* WS₂ (space group P6₃/mmc): GFN1-xTB (tight binding) calculated bandgap energy 1.85 eV [observed: band gap = 1.4 eV (indirect, bulk)]
* Sb₂STe₂, 2D slab, +2.4% biaxial strain in its plane: DFT (PBE) IP 5.32 eV
* ordered Sn₀.₂₅Si₀.₇₅ (space group R3̄m): revTPSS D(E) averaged from about 0.2 eV below to about 0.2 eV above EF 0.512 states/eV per atom, Fermi-surface average of vF 8.063 10⁵ m/s
* ordered Zr₀.₅Ti₀.₅O₂ (space group Cmmm): DFT-LDA directionally averaged hole effective mass (harmonic mean) 1.881 m_0
* ordered MgSn₀.₅Ge₀.₅O₃ (space group R3), at 4 GPa: DFT (PBEsol) V/N 10.3 Å³/atom
* CdSiTe₂ (space group P6̄m2): DFT (PBEsol) (remark: doubtful) D(E) averaged from about 0.2 eV below to about 0.2 eV above EF 0.217 states/eV per atom
* rock-salt AgF (space group Fm3̄m): SCAN (remark: without LO-TO splitting) maximum zone-center phonon frequency (no LO-TO splitting) 193 cm-1 [observed: zone-centre TO phonon = 5.1 THz (NaCl structure)]
* FeGeO₃ (space group C2/c): r2SCAN meta-GGA D(E) averaged from about 0.4 eV below to about 0.4 eV above EF 0.102 states/eV per atom, electron spin polarization in an energy window around EF -90.78 %, maximum atom-resolved spin moment 3.434 Bohr magnetons
* Pb4S3Se (space group R-3m), -3% biaxial strain in the (0001) plane: PET-OMat-S (machine-learned potential) E_strain 10.08 meV atom⁻¹, ⟨σ∥⟩ (tension positive) -2.028 GPa
* Mo₂HfN₃ (space group P6̄m2): DFT (PBE) V/N 10.7 Å³/atom
* V₃HfN₄ (space group Cmmm): DFT (PBE) (remark: doubtful) net magnetization 0.16 μ_B/atom
* InBP2 (space group P-3m1): r2SCAN+rVV10 D(E) averaged from about 0.2 eV below to about 0.2 eV above EF 0.338 states/eV per atom
* AlSi2NbO8 (space group I-4m2): DFT (PBEsol) electron band mass 1.39 m_0
* Si3C5, sheet: PBEsol+D3(BJ) calculated bandgap energy 0.48 eV
* Ga₈ScSr (space group C2/m): DFT (PBEsol) average nearest-neighbor distance at the 20-coordinate Sr site 3.526 Å
* LaSi₂NbO₈ (space group I4̄m2), on the lattice of YSi2NbO8: DFT (PBEsol) (remark: doubtful) electron band mass 2.23 m_0
* M'-type TaDyO₄: MACE-MPA-0 (machine-learned potential) (remark: not the ground state) G_Hill 63.35 GPa, E_Hill 164.9 GPa, Poisson's ratio (Voigt–Reuss–Hill average) 0.302, polycrystalline longitudinal sound velocity 4.992 km s⁻¹, polycrystalline transverse sound velocity 2.660 km s⁻¹, elastic-constant Debye temperature TD 380.3 K [observed: TaDyO4 (phase not stated): Young's modulus = 135.45 GPa]
* ordered Ge₀.₇₅Si₀.₂₅ (space group P4̄m2), +2% uniaxial strain along [001], other dimensions held: DFT (PBE) lowest zone-center optical phonon frequency (negative if imaginary) 83.92 cm-1
* ordered In₀.₅Al₁.₅O₃ (space group Cm), on the lattice of GaAl3O6: DFT-LDA (remark: doubtful) directionally averaged hole effective mass (harmonic mean) 0.978 m_0
* CuCoNb₆ (space group Pm3̄), -1.6% uniaxial strain along [001]: revTPSS D(E) averaged from about 0.2 eV below to about 0.2 eV above EF 0.963 states/eV per atom
* ZnPbPAs (space group P3m1): DFT-LDA compression modulus 62 GPa
* ordered NaTa₀.₅Nb₀.₅O₃ (space group P4/mmm): revTPSS (remark: doubtful) electron band mass 0.38 m_0
* CoSi (space group Fm3̄m): DFT (PBE) (remark: doubtful: it includes the strain energy of another functional's geometry) ΔEf 0.11 eV/atom [observed: CoSi (P213): formation enthalpy = -100.4 kJ/mol (298 K)]
* LaLiGeP₂ (space group Pmmm): DFT (PBE) D(E) averaged from about 0.2 eV below to about 0.2 eV above EF 0.304 states/eV per atom
* AlCuNiRh (space group P4mm): DFT (PBEsol) ΔEf -0.24 eV/atom
* Au2CuSn3 (space group Cm), -3% biaxial strain in the (010) plane: r2SCAN meta-GGA lattice parameter a 12.72 Å, lattice parameter b 4.468 Å, cell parameter along the c axis 8.879 Å, mass density 10.71 g/cm³, mean NN distance 2.651 Å, minimum first-shell distance around Au 2.557 Å
* Pb2BiNbO6 (space group Amm2), -2% biaxial strain in the (010) plane: RPBE (remark: doubtful: it relaxed to a cell whose proportions differ from the given one's by over 8%) electron band mass 0.51 m_0
* NiFeI₄ (space group C2/m): rev-vdW-DF2 D(E) averaged from about 0.2 eV below to about 0.2 eV above EF 0.902 states/eV per atom, electron spin polarization in an energy window around EF -71.31 %, maximum atom-resolved spin moment 3.374 Bohr magnetons
* HfTi2NiSi4 (space group Pm): DFT (PBEsol) (remark: doubtful: the average over energy may be far from the value at the Fermi level itself, and can even change the other way) D(E) averaged from about 0.2 eV below to about 0.2 eV above EF 0.580 states/eV per atom
* NbSn₂InO₆ (space group P4/mmm), on the lattice of InPb2NbO6: DFT (PBE) calculated bandgap energy 1.19 eV
* Ni₃Pd (space group Fm3̄m): DFT (PBEsol) lowest zone-center optical phonon frequency (negative if imaginary) 178.7 cm-1
* TiSrO₃ (space group Amm2), at 1.5 GPa: DFT (PBEsol) d_max from Sr to its first coordination shell 2.775 Å, volumetric strain -0.905 %